Calculated properties

At the harmonic transition-state theory on optB88-vdW//rev-vdW-DF2 level, the Br-transfer step from adsorbed WHBr to the W(110) surface, WHBr* → WH* + Br* (remark: the same calculation in rev-vdW-DF2 missed its lab check on barriers) shows a log10 of the forward rate constant in s⁻¹ at 200 °C of 7.9, a log10 of the forward rate constant in s⁻¹ at 300 °C of 8.7, a log10 of the forward rate constant in s⁻¹ at 400 °C of 9.3 and a lg(k_rev/s⁻¹) at 300 °C, site-normalised, unit coverages of 11.2.
At the PBEsol on r2SCAN+rVV10 geometries level, Zr-doped Sr3Ti2O7 (Ruddlesden-Popper phase, 2 Ti replaced per 2 formula units) (lowest arrangement found, stress-free, space group P21/m, the ideal Ruddlesden-Popper cell's axes a ≤ b) (remark: not checked against measurements; its symmetry isn't settled) shows an average Born effective charge of Sr along the a axis of 2.43 e, a mean Sr BEC along b of 2.43 e, a ⟨Z*_cc⟩ of Sr of 2.64 e, an average Born effective charge of Zr along the a axis of 6.37 e, a mean Zr BEC along b of 6.37 e and a ⟨Z*_cc⟩ of Zr of 5.51 e.
At the scalar-relativistic PBE0 level, a free pair of neutral silicon and hafnium atoms (lowest electronic state found, relative to the separate atoms) (remark: not checked against measurements) shows an interaction energy ΔE_int at 0.25 Å of 9477.8 eV, an interaction energy ΔE_int at 0.3 Å of 6003.7 eV, an interaction energy ΔE_int at 0.35 Å of 4002.7 eV, an interaction energy ΔE_int at 0.4 Å of 2781.2 eV, an interaction energy ΔE_int at 0.45 Å of 1983.6 eV and an interaction energy ΔE_int at 0.5 Å of 1434.3 eV.
At the rev-vdW-DF2 level, Ru(0001) with subsurface interstitial N (1.7 N atoms/nm², most stable site up to 2.15 Å deep) shows a vertical position of N above the clean surface's outermost atoms of -1.10 angstrom, a shortest N–Ru distance of 1.81 angstrom and a partial charge on N from Bader analysis of -0.84 e.
According to PBEsol + non-self-consistent spin-orbit coupling on rescaled r2SCAN geometries, a self-supporting film (orientation (111), thickness 0.54 nm) of cubic RhSi in P213, No. 198 (8 atomic layers, unlike faces with the top one Rh-terminated and cut 0.81 Å above the next Si layer, 300 K, current along [10-1]) (remark: not checked against measurements) has a G_ball/W of 2.54 G₀/nm, a conductance per unit cross-section in the ballistic limit of 0.365 ×10¹⁵ S/m², a ratio of ballistic conductance per cross-sectional area to that of the bulk of 3.69 and a σ/σ_bulk in the constant relaxation time approximation with τ = τ_bulk of 2.39.
At the r2SCAN+SOC + Boltzmann transport with a constant mean free path level, orthorhombic Y3Pt2Ga9 in Immm, No. 71 (r2SCAN structure, axes a < b < c) (remark: the same calculation in r2SCAN missed its lab check; so anisotropic that a polycrystal's value can lie far from the mean) shows a Hall carrier density at 295 K from the absolute value of the average Hall coefficient of 3.62 ×10²² cm⁻³ and a Hall mobility per nm of mean free path at 295 K of 0.823 cm²/Vs.
At the r²SCAN level, Pca2₁ Hf0.75Zr0.25O2 with 12.5% La on cation sites, compensated by vacancies on 3.12% of O sites (stress-free, one quasi-random Hf21Zr7La4O62 cell, single domain, axis 1 the long one and 3 along the polarization as counted from fluorite) (remark: not checked against measurements) shows an elastic tensor component C11 of 284 GPa, an elastic tensor component C22 of 350 GPa, an elastic tensor component C33 of 328 GPa, an elastic tensor component C23 of 139 GPa, an elastic tensor component C13 of 145 GPa and an elastic tensor component C12 of 117 GPa.
According to a collision-limit estimate on r2SCAN-D4//PBE0-D3(BJ), the gas-phase reaction ZrF3(OH) → ZrF2(OH) + F (remark: not checked against measurements) has an upper bound on log10(k∞/s⁻¹) at 200 °C of -54.3, an upper bound on log10(k∞/s⁻¹) at 300 °C of -41.9 and an upper bound on log10(k∞/s⁻¹) at 400 °C of -33.1.